Computed values

crystal	space group	theory	magnetic moment [μB/atom]
GeHgMgS4	I-4, no. 82	r2SCAN+rVV10	0.00
BPS4	I222	r2SCAN+rVV10	0.00